Within PBEsol, Nb2IrAl3 (P63/mmc) is found to have an enthalpy of formation of -0.62 eV atom⁻¹.
Within vdW-DF3-opt1, MoPd₂ (Cmcm, orthorhombic) (remark: doubtful: it includes the strain energy of another functional's geometry) is found to have an enthalpy of formation of -0.13 eV atom⁻¹.
Within r2SCAN, LaAuCuGa₂ (P4/nmm, tetragonal) is found to have an enthalpy of formation of -0.61 eV atom⁻¹.
LaIrAl2 (R3m) was studied in LDA (remark: doubtful: it includes the strain energy of another functional's geometry), where its enthalpy of formation equals -0.68 eV atom⁻¹.